First-principles data

* Pca2_1 Hf0.5Zr0.5O2 (101) slab in vacuum (12 cation layers), polar c axis, alternating Hf/Zr planes, (1×2) surface cell, 1 O²⁻ added to the positive face and as many removed from the negative face per 74 Å²: LDA on r²SCAN+rVV10 geometries (remark: not checked against measurements) surface energy (mean of both faces) 1.9 J/m2, energy relative to the bulk monoclinic (P21/c) phase 416.3 meV per cation, energy of the crystal that it was cut from relative to the bulk monoclinic (P21/c) phase 43.3 meV per cation, energy change from the bare film (per pair of charges put on the faces, negative if favorable) -2.118 eV, vacuum level at the polarization's positive face minus that at its negative face 0.84 eV
* a free-standing (011) film of 8 cation layers cut from polar orthorhombic (Pca21) HfO2, polar axis c, with 1 × (F⁻ added on the positive face and H⁺ added on the negative face) per 37 Å² cell: LDA on r²SCAN+rVV10 geometries (remark: not checked against measurements) surface energy (mean of both faces, relative to the crystal and free HF at 0 K) 1.2 J/m2, energy relative to the bulk monoclinic (P21/c) phase and free HF at 0 K 394.8 meV per cation, energy of the crystal that it was cut from relative to the bulk monoclinic (P21/c) phase 48.6 meV per cation
* freestanding anatase (I41/amd) TiO2 (101) slab with 2 cation layers, before adsorption: r²SCAN+rVV10 (remark: not checked against measurements) surface energy (mean of both faces) 0.8 J/m2, magnitude of the difference between its faces' vacuum levels 0.00 eV
* freestanding ZrO2 membrane with (101) faces and 5 cation layers, derived from the tetragonal P42/nmc polymorph, indices based on a 3.6 × 3.6 × 5.2 Å unit cell, 2×1 in-plane supercell, no adsorbates: LDA on r²SCAN+rVV10 geometries (remark: not checked against measurements) surface energy (mean of both faces) 1.4 J/m2, energy relative to the bulk monoclinic (P21/c) phase 455.1 meV per cation, energy of the crystal that it was cut from relative to the bulk monoclinic (P21/c) phase 54.7 meV per cation, magnitude of the difference between its faces' vacuum levels 0.00 eV
* Al3Sc(100) surface [Pm-3m], outer planes as cut: Al2/AlSc/Al2/AlSc at depths of 0.0/2.0/4.1/6.1 Å: r²SCAN+rVV10//rev-vdW-DF2 (remark: not checked against measurements) surface energy (at mid-range chemical potentials) 1.6 J/m2
* freestanding (0001)-oriented α-Al2O3 (corundum structure, R-3c) film 8 cation layers thick, indices for (a, b, c) = (4.8, 4.8, 13.0) Å, 3 H2O(ads) per 20 Å² on each side: one-shot HSE06 on r²SCAN+rVV10 orbitals and geometries (remark: the same calculation in r2SCAN+rVV10 missed its lab check) surface energy (mean of both faces, relative to the crystal and free H2O at 0 K) -0.2 J/m2, energy change from the bare film (per H2O taken up, negative if favorable) -0.784 eV